DFT-PBEsol run on LaIr2SnGe (Cmme), Pt at the Ir position (Pt_Ir) (5-fold site), 1 in every 12 substituted finished: near-Fermi-level density of states (DOS, window half-width ≈ 0.4 eV) = 0.552 states/eV per atom
r2SCAN+rVV10 run on LaPt4In (F-43m) finished: near-Fermi-level density of states (DOS, window half-width ≈ 0.4 eV) = 0.419 states/eV per atom